InTaO<sub>4</sub> (11-1)/BaNb<sub>2</sub>O<sub>6</sub> (001) heterointerface by r2SCAN+rVV10 with HSE06 band edges -> valence band lineup (InTaO<sub>4</sub> measured from BaNb<sub>2</sub>O<sub>6</sub>) -0.26 eV, conduction band lineup (InTaO<sub>4</sub> measured from BaNb<sub>2</sub>O<sub>6</sub>) 0.76 eV
Ge-for-Ga substitution at the Pt/GaN interface, Pt(311) on GaN(10-10), sheet concentration of 0.67×10¹⁴ atoms/cm² by r²SCAN (remark: an idealized interface; this method failed its lab check on Si and Ge) -> ΔΦ<sub>Bn</sub> (doped − undoped) -0.12 eV
Sm/AlGaAs<sub>2</sub> (110) Schottky junction by r2SCAN with HSE06 band edges (remark: this method failed a lab check: a barrier's change between two contacts on one III–V crystal; this method failed a lab check: a barrier's change between two nitrides or other such compounds on Si or Ge; 4f levels left out) -> E<sub>c</sub> − E<sub>F</sub> at the interface 0.75 eV, E<sub>F</sub> − E<sub>v</sub> at the interface 0.99 eV
ZnO (0001)A/BaTiSi<sub>3</sub>O<sub>9</sub> (0001) heterointerface by r2SCAN+rVV10 with HSE06 band edges -> valence band lineup (ZnO measured from BaTiSi<sub>3</sub>O<sub>9</sub>) 1.20 eV, conduction band lineup (ZnO measured from BaTiSi<sub>3</sub>O<sub>9</sub>) -1.34 eV
TiN (001) on CuAl2-type Ta<sub>2</sub>B (101) by r2SCAN+rVV10 -> interface distance d<sub>int</sub> 1.98 angstrom
CaCO<sub>3</sub> (21-34) on a cubic LaAlO<sub>3</sub> (110) substrate by r2SCAN+rVV10 -> interfacial work of separation 1.08 J/m2, shortest distance across the interface 2.11 angstrom, interfacial dipole shift -0.21 eV
a-Ti<sub>0.6</sub>Sr<sub>0.4</sub>O<sub>1.6</sub> on top of GaN by r2SCAN with hybrid band edges (remark: a learned potential made the glass) -> valence band lineup (GaN measured from Ti<sub>0.6</sub>Sr<sub>0.4</sub>O<sub>1.6</sub>) 1.028 eV
Pmmn Cu3Al(100) on F-43m SiC(110) by r2SCAN+rVV10 with HSE06 band edges (remark: this method failed a lab check: a barrier's change between two metals on one substrate) -> E<sub>c</sub> − E<sub>F</sub> at the interface 0.50 eV, E<sub>F</sub> − E<sub>v</sub> at the interface 1.72 eV
crystalline Pt<sub>3</sub>Cu–a-Al<sub>2</sub>O<sub>3</sub> interface, with 2 O/nm² at the interface by r²SCAN (remark: a learned potential made the glass) -> work function of the metal surface exposed by separating the interface 6.099 eV, work of separation with slabs frozen at the interface geometry 1.683 J/m2
MoSe<sub>2</sub> (0001) on a La<sub>2</sub>GeI<sub>2</sub> (0001) substrate by r2SCAN+rVV10 -> interfacial work of separation 0.22 J/m2, shortest distance across the interface 3.76 angstrom, interfacial dipole shift 0.06 eV
Ni<sub>2</sub>B (110) on a Sr<sub>2</sub>PdO<sub>3</sub> (001) substrate by r2SCAN+rVV10 (remark: this method failed a lab check: work of separation) -> interfacial work of separation 2.10 J/m2
TiAlN<sub>2</sub> (001) [rock salt (100)] on a hexagonal Si<sub>3</sub>N<sub>4</sub> (10-10) substrate by r2SCAN+rVV10 (remark: this method failed a lab check: work of separation) -> interfacial work of separation 3.16 J/m2
cubic C (111) on a Mo<sub>2</sub>N (100) substrate by r2SCAN+rVV10 (remark: this method missed its lab check) -> bulk static dielectric constant of the film material along the film normal 5.79, bulk-crystal electronic permittivity of the film material in the film's out-of-plane direction 5.79
1L ZrSe<sub>3</sub> in contact with Os (10-10) by r2SCAN+rVV10 (remark: the sheet didn't stay whole) -> unrelaxed interfacial cleavage energy 2.986 J/m2, vertical distance between the monolayer and the surface 2.057 angstrom, work function Φ of the contact 5.207 eV, ΔE<sub>vac</sub> on adding the sheet 0.195 eV
Ta<sub>2</sub>C (0001)/ErAuSn (110) interface by r2SCAN+rVV10 with HSE06 band edges (remark: this method failed a lab check: a barrier's change between two metals on one substrate; 4f levels left out) -> E<sub>c</sub> − E<sub>F</sub> at the interface 0.07 eV, E<sub>F</sub> − E<sub>v</sub> at the interface -0.04 eV
Be incorporated on Ge or Si sites at the boundary between the Si<sub>0.5</sub>Ge<sub>0.5</sub> layer and the underlying Si(001), sheet concentration of 0.84×10¹⁴ atoms/cm² by r²SCAN (remark: the alloy is an ordered stand-in) -> segregation energy relative to bulk silicon -0.56 eV, segregation energy from bulk Si<sub>0.5</sub>Ge<sub>0.5</sub> 0.12 eV
MgO (100)/Si (100) heterointerface by r2SCAN+rVV10 with HSE06 band edges -> valence band lineup (MgO measured from Si) -3.72 eV, conduction band lineup (MgO measured from Si) 1.86 eV
GaP (110)/GaAs (110) heterointerface by r2SCAN+rVV10 (remark: this method missed its lab check) -> conduction band lineup (GaP measured from GaAs) 0.32 eV
MgSiAs<sub>2</sub> (110)/AgAlSe<sub>2</sub> (110) heterointerface by HSE (remark: not checked against measurements) -> valence band lineup (MgSiAs<sub>2</sub> measured from AgAlSe<sub>2</sub>) 0.63 eV, conduction band lineup (MgSiAs<sub>2</sub> measured from AgAlSe<sub>2</sub>) 0.07 eV
Ir3Al on amorphous ZrO2 by r²SCAN (remark: a learned potential made the glass; this method failed a lab check: effective work function on HfO₂) -> effective work function of the metal on the dielectric 4.532 eV
RbLuO<sub>2</sub> (0001)/rhombohedral InSe (0001) heterointerface by r2SCAN+rVV10 with HSE06 band edges -> valence band lineup (RbLuO<sub>2</sub> measured from InSe) 0.68 eV, conduction band lineup (RbLuO<sub>2</sub> measured from InSe) 4.72 eV
crystalline Nb<sub>3</sub>Al–a-Al<sub>2</sub>O<sub>3</sub> interface, with 7 O/nm² at the interface by r2SCAN with HSE06 band edges (remark: a learned potential made the glass; doubtful) -> E<sub>F</sub> − E<sub>v</sub> at the interface 4.255 eV
CuZn(110) on ZrSiO4(100) (zircon structure) by r2SCAN+rVV10 with HSE06 band edges -> E<sub>c</sub> − E<sub>F</sub> at the interface 1.91 eV
crystalline Mo<sub>3</sub>Mg–a-ZrO<sub>2</sub> interface, with 7 O/nm² at the interface by r²SCAN (remark: a learned potential made the glass; this method failed its lab check) -> effective work function of the metal on the dielectric 3.861 eV
V<sub>2</sub>AlC (0001)/AgLaOS (001) interface by r2SCAN+rVV10 with HSE06 band edges (remark: this method failed a lab check: a barrier's change between two metals on one substrate) -> E<sub>c</sub> − E<sub>F</sub> at the interface 1.64 eV, E<sub>F</sub> − E<sub>v</sub> at the interface 0.75 eV
Li(110) on LiF(001) (rock salt structure) by r2SCAN+rVV10 (remark: this method failed a lab check: a work of adhesion's change between two substrates) -> interfacial work of separation 0.22 J/m2, min(W<sub>sep</sub>, 2γ_metal) 0.22 J/m2, wetting angle 126 degrees
Cd<sub>0.8125</sub>Mg<sub>0.1875</sub>S<sub>0.8125</sub>Te<sub>0.1875</sub>/Zn<sub>x</sub>Mg<sub>1−x</sub>Se (x = 0.5625) heterojunction (substrate: InP(110)) by HSE06 + spin-orbit coupling -> conduction band lineup (Zn<sub>0.5625</sub>Mg<sub>0.4375</sub>Se measured from Cd<sub>0.8125</sub>Mg<sub>0.1875</sub>S<sub>0.8125</sub>Te<sub>0.1875</sub>) 0.533 eV, valence band lineup (Cd<sub>0.8125</sub>Mg<sub>0.1875</sub>S<sub>0.8125</sub>Te<sub>0.1875</sub> measured from Zn<sub>0.5625</sub>Mg<sub>0.4375</sub>Se) 0.159 eV, calculated band gap of Cd<sub>0.8125</sub>Mg<sub>0.1875</sub>S<sub>0.8125</sub>Te<sub>0.1875</sub> 1.872 eV, calculated band gap of Zn<sub>0.5625</sub>Mg<sub>0.4375</sub>Se 2.563 eV
Ag (111) on rutile-type MgF<sub>2</sub> (100) by r2SCAN+rVV10 with HSE06 band edges -> E<sub>c</sub> − E<sub>F</sub> at the interface 2.51 eV
NiSi<sub>2</sub>/H-terminated diamond (110) Schottky junction by r2SCAN with HSE06 band edges (remark: this method failed its lab check) -> E<sub>c</sub> − E<sub>F</sub> at the interface 4.90 eV, E<sub>F</sub> − E<sub>v</sub> at the interface 0.39 eV
Ru<sub>2</sub>B<sub>3</sub>/3C-SiC (110) Schottky junction by r2SCAN with HSE06 band edges (remark: this method failed its lab check) -> E<sub>c</sub> − E<sub>F</sub> at the interface 0.63 eV, E<sub>F</sub> − E<sub>v</sub> at the interface 1.59 eV
Pm (0001) on a ScAl<sub>3</sub>N<sub>4</sub> (010) [wurtzite (11-20)] substrate by r2SCAN+rVV10 (remark: this method failed a lab check: work of separation) -> interfacial work of separation 2.01 J/m2
P-3m1 La2O3(0001) on C2/m In2Ge2O7(110) by r2SCAN+rVV10 -> interfacial work of separation 1.52 J/m2, shortest distance across the interface 2.08 angstrom, interfacial dipole shift -0.98 eV